Calculations on the point defect P(S)^{0} (site 3 of 3) in a sheet of AgP2VS6 (20-atom supercell) with DFT-LDA (remark: not the ground state) yield a density of states within about 0.4 eV of the Fermi level of 0.383 states/eV per atom, a spin polarisation near the Fermi level of 17.12 %, a net spin moment of the cell of 1.737 μB and a largest spin moment on one atom of 0.790 μB.

Calculations on Be2ZnCdSi4P8 in C2, monoclinic with GGA-PBEsol yield a density of states within about 0.4 eV of the Fermi level of 0.118 states/eV per atom and an energy of mixing from BeZnSi2P4 and BeCdSi2P4 in the Ama2 structure of -0.069 meV/atom.

With HSE, we obtain for Co3Pd5Ni2 in P3m1, trigonal (remark: doubtful: the cell isn't fully relaxed) a density of states within about 0.4 eV of the Fermi level of 0.454 states/eV per atom, a spin polarisation near the Fermi level of -44.16 % and a largest spin moment on one atom of 2.351 μB.

With r²SCAN+rVV10, we obtain for MoAlGe in Fmm2, orthorhombic a density of states within about 0.4 eV of the Fermi level of 0.566 states/eV per atom.

With SCAN, we obtain for the point defect Tl(Al) in beta-Mn-type Mo3Al2C (1/8 substitution) a density of states within about 0.4 eV of the Fermi level of 0.616 states/eV per atom.

With SG4, we obtain for CaY2Cu2Al7 in C2/m, monoclinic a density of states within about 0.4 eV of the Fermi level of 0.410 states/eV per atom.

With r²SCAN+SOC, we obtain for Hf4ZrC2N3 in I4mm, tetragonal a density of states within about 0.4 eV of the Fermi level of 0.242 states/eV per atom.

Calculations on the point defect S(Br) in K2OsBr6 in Fm-3m, cubic (16.7% S doping) with r²SCAN yield a density of states within about 0.4 eV of the Fermi level of 0.446 states/eV per atom.

Calculations on the point defect B(i)^{0} in CaMg2Cu2 in C2/m, monoclinic (45-atom supercell) with GGA-PBEsol yield a density of states within about 0.4 eV of the Fermi level of 0.465 states/eV per atom.

Calculations on the point defect Pd(Sc)^{0} in ScPd2Ni in P4/mmm, tetragonal (32-atom supercell) with GGA-PBEsol yield a density of states within about 0.4 eV of the Fermi level of 0.985 states/eV per atom, a spin polarisation near the Fermi level of -19.31 % and a largest spin moment on one atom of 0.318 μB.

With r²SCAN, we obtain for the point defect Au(Sn)^{0} (site 3 of 4) in Au7CuSn8 in P-3m1, trigonal (48-atom supercell) a density of states within about 0.4 eV of the Fermi level of 0.326 states/eV per atom.

Calculations on TaAlCo2Cu2 in Imm2 with GGA-PBEsol yield a density of states within about 0.4 eV of the Fermi level of 0.766 states/eV per atom.

With GGA-PBEsol, we obtain for the point defect Pd(Ge) in Hf2Ge in I4/mcm, tetragonal (12.5% Pd doping) a density of states within about 0.4 eV of the Fermi level of 0.625 states/eV per atom.

Calculations on the point defect Gd(Sc) (8-fold site) in Sc5Si3 in P6_3/mcm, hexagonal (1/20 substitution) with GGA-PBEsol yield a density of states within about 0.4 eV of the Fermi level of 0.699 states/eV per atom, a spin polarisation near the Fermi level of 0.45 %, a net spin moment of the cell of 7.366 μB and a largest spin moment on one atom of 6.994 μB.

With r²SCAN, we obtain for the point defect Ti(Au)^{0} in TiFe4Au in F-43m, cubic (24-atom supercell) (remark: doubtful) a density of states within about 0.4 eV of the Fermi level of 0.658 states/eV per atom, a spin polarisation near the Fermi level of -48.31 %, a net spin moment of the cell of 32.65 μB and a largest spin moment on one atom of 2.638 μB.

Calculations on TiNi2Al in P6_3/mmc, hexagonal with GGA-PBEsol yield a density of states within about 0.4 eV of the Fermi level of 0.684 states/eV per atom.

With r²SCAN+rVV10, we obtain for Ni substituting for Pd in Pd3Au3Ga2 in P-62m (1 in 9) a density of states within about 0.4 eV of the Fermi level of 0.381 states/eV per atom.

Calculations on the point defect Ga(Al) (site 1 of 5) in Sr2AuAl7 in P4mm, tetragonal (1/28 substitution) with optB88-vdW yield a density of states within about 0.4 eV of the Fermi level of 0.290 states/eV per atom.

Calculations on the point defect Pb(Ta) in Ta2Co in I4/mcm, tetragonal (6.25% Pb doping) with r²SCAN yield a density of states within about 0.4 eV of the Fermi level of 0.888 states/eV per atom.

With optPBE-vdW, we obtain for the point defect Pb(Sb) in Zr5Sb3As in P6_3/mcm, hexagonal (1/12 substitution) a density of states within about 0.4 eV of the Fermi level of 0.566 states/eV per atom.

Calculations on a neutral Pd-on-Pt antisite (next to 8 Fe and 4 Pt) in Fe5Pt4Pd in C2/m (30-atom cell) with DFT-LDA yield a density of states within about 0.4 eV of the Fermi level of 0.804 states/eV per atom, a spin polarisation near the Fermi level of -37.80 %, a net spin moment of the cell of 48.17 μB and a largest spin moment on one atom of 2.839 μB.

With GGA-PBEsol, we obtain for a neutral O vacancy (6-fold site) in MgCuO2 in Cmme (32-atom cell) a density of states within about 0.4 eV of the Fermi level of 0.263 states/eV per atom.

Calculations on the point defect Nb(Ta) in ZrTa4 in I4/m, tetragonal (1/20 substitution) with HSE yield a density of states within about 0.4 eV of the Fermi level of 1.062 states/eV per atom.

With GGA-PBEsol, we obtain for Cd substituting for V in C15 TaV2 in Fd-3m (1 in 16) a density of states within about 0.4 eV of the Fermi level of 0.917 states/eV per atom.

Calculations on the point defect H(i)^{0} in Sc5Ir3 in P-1, triclinic (32-atom supercell) with HSE yield a density of states within about 0.4 eV of the Fermi level of 0.489 states/eV per atom.

With r²SCAN, we obtain for YRu4P2 in P4_2/mnm, tetragonal a density of states within about 0.4 eV of the Fermi level of 0.716 states/eV per atom.

With GGA-PBEsol, we obtain for the point defect Mg(In) in LaAuZn2In in I-4m2, tetragonal (1/5 substitution) a density of states within about 0.4 eV of the Fermi level of 0.659 states/eV per atom.

With mBEEF, we obtain for CaRu2As2 in I4/mmm, tetragonal a density of states within about 0.4 eV of the Fermi level of 0.321 states/eV per atom.

With r²SCAN+SOC, we obtain for W substituting for V in Y2VIr3 in R-3m (1 in 4) a density of states within about 0.4 eV of the Fermi level of 0.559 states/eV per atom.

Calculations on a neutral Nb vacancy in NbVB in I4/mmm (30-atom cell) with HSE yield a density of states within about 0.4 eV of the Fermi level of 0.371 states/eV per atom.

Calculations on VCr2AlB4 in Pmmm, orthorhombic with DFT-LDA yield a density of states within about 0.4 eV of the Fermi level of 0.396 states/eV per atom.

Calculations on Sc2Ir3Sn2 in R3m, rhombohedral with GGA-PBEsol yield a density of states within about 0.4 eV of the Fermi level of 0.413 states/eV per atom.